DFT results

Within HSEsol, Sr3LaIn4 (space group P4/mmm) is found to have a calculated band gap of 0.00 eV.
When TaAl3 (I4/mmm) is measured, the band gap is 0 eV (metallic, no gap). Within DFT-HSE06, D022 tantalum trialuminide is found to have a calculated band gap of 0.00 eV.
The (11-20) surface of Ag3Al (space group P-6m2) (5.8 Å film) was studied in DFT-HSE06, where its calculated band gap equals 0.00 eV.
The (10-10) surface of Hf2AlC MAX phase (space group P63/mmc) (14.0 Å film) was studied in DFT-HSE06, where its calculated band gap equals 0.00 eV.
Within HISS, a (101)-oriented film of NbIr (approximately 9 Å thick, with Ta on the outermost Nb sites) is found to have a calculated band gap of 0.00 eV.
Within DFT-HSE06, orthorhombic In$_2$AlGa$_5$Sb$_2$As$_6$ (space group Fmm2, no. 42) is found to have a calculated band gap of 0.74 eV.
HfZrTi6Pd8In4Sb4 (space group C2) was studied in r2SCAN+SOC, where its calculated band gap equals 0.50 eV.
Experiment gives CdSiAs2 (I-42d) a band gap of 1.55 eV (chalcopyrite). Within MS1, chalcopyrite cadmium silicon arsenide (space group I$\bar{4}$2d, no. 122) is found to have a calculated band gap of 1.14 eV.
The (010) surface plane of orthorhombic rubidium triiodide (space group Pnma, no. 62) (13.1-Å-thick slab) was studied in HISS, where its calculated band gap equals 3.18 eV.
Within DFT-HSE06, the (100) surface of W2RuPt (space group I4/mmm) (7.8 Å film) is found to have a calculated band gap of 0.00 eV.
Within DFT (LDA), the (110) surface plane of orthorhombic Ba$_2$CdP$_2$ (space group Cmc2$_1$, no. 36) (12.9-Å-thick slab) is found to have a calculated band gap of 0.68 eV.
Ca4Pt2Pd (space group R-3m) was studied in DFT-HSE06, where its calculated band gap equals 0.00 eV.
The (11$\bar{2}$0) surface plane of rhombohedral La$_4$AuAg$_2$Ga (space group R$\bar{3}$m, no. 166) (7.9-Å-thick slab) was studied in sX-LDA, where its calculated band gap equals 0.00 eV.
A (010) film of Hf2NiGeSi (about 8 Å thick (on the ordered crystal's own axes)) was studied in DFT-PBEsol, where its calculated band gap equals 0.00 eV.
monoclinic TaPt$_2$S$_5$Te (space group Cm, no. 8) was studied in r2SCAN+D3(BJ), where its calculated band gap equals 0.00 eV.
monoclinic Cs$_2$SnHg$_2$Te$_4$ (space group C2/m, no. 12) was studied in HISS+SOC, where its calculated band gap equals 0.89 eV.
Within DFT-r2SCAN, the (10-10) surface of K5CuSb2 (space group R-3m) (5.1 Å film) (remark: doubtful: so small a gap may close between the k-points) is found to have a calculated band gap of 0.03 eV.
Within vdW-DF-cx, the (100) surface plane of tetragonal Sc$_2$ZrIn (space group I4/mmm, no. 139) (10.9-Å-thick slab) is found to have a calculated band gap of 0.00 eV.
Within HSE06@PBE, the (001) surface plane of tetragonal cesium perrhenate (space group I4$_1$/amd, no. 141) (14.7-Å-thick slab) is found to have a calculated band gap of 5.85 eV.
Within DFT-HSE06, the (10-10) surface of GdAgSi (space group P-62m) (12.1 Å film) is found to have a calculated band gap of 0.00 eV.
monoclinic Ir$_2$As$_2$TeSe (space group P2$_1$, no. 4) was studied in SCAN0, where its calculated band gap equals 2.49 eV.
Within DFT-HSE06, triclinic Co$_4$FePtNi$_{12}$ (space group P$\bar{1}$, no. 2) is found to have a calculated band gap of 0.00 eV.
Within DFT-PBEsol, the (100) surface of Y2Cu2Ga (space group Immm) (4.1 Å film) is found to have a calculated band gap of 0.00 eV.
Within DFT-PBEsol, Sc2Ti6AsP3 (space group Amm2) is found to have a calculated band gap of 0.00 eV.